DFT results

paramontroseite VO2 by DFT-LDA (remark: doubtful: it includes the strain energy of another functional's geometry) -> ΔH_f -2.8 eV/atom [observed: V2O4 (P21/c): formation enthalpy = -342 kcal/mol (298 K)]